Calculated properties

Q: What does HSE give for Bi substituting for Pt (site 5 of 5) in Pt5Se9Te in P1 (1 in 10) (remark: doubtful: it includes the strain energy of another functional's geometry)?
A: The energy of substitution is 1.8 eV.

Task: estimate the GGA-PBEsol result for F replacing N in wurtzite InN (1/18 substitution).
Answer: calculated ε(lowest unoccupied) − ε(highest occupied) 0.000 eV

Q: What does HSE12s give for Br replacing Te in hexagonal PdTe (1/24 substitution) (remark: doubtful)?
A: The near-Fermi-level density of states (DOS, window half-width ≈ 0.4 eV) is 0.367 states/eV per atom.

Q: What does HSE give for Cu2 Se4 Si1 Zn1 in Fmm2?
A: The calculated band gap is 1.6 eV.
In the lab, Cu2 Se4 Si1 Zn1 (orthorhombic, wurtzite-derived, Pmn21) shows a band gap of 2.2 eV.

Task: estimate the HSE result for Ca3 In1 N1 Sb2 in Immm.
Answer: near-Fermi-level density of states (DOS, window half-width ≈ 0.4 eV) 0.075 states/eV per atom

Q: What does PET-OMat-S (machine-learned potential) give for the (001) surface of La2Ni3Si2 in C2/m (17.8 Å film)?
A: The surface energy σ is 1.3 J m⁻².

Task: estimate the LDA result for Ni1 Rh2 Ti1 in P4/mmm.
Answer: near-Fermi-level density of states (DOS, window half-width ≈ 0.4 eV) 0.921 states/eV per atom

Q: What does r²SCAN give for Ag4 La2 Mg4 Nd1 in Immm (remark: doubtful: it includes the strain energy of another functional's geometry)?
A: The formation energy per atom is -0.1 eV atom⁻¹.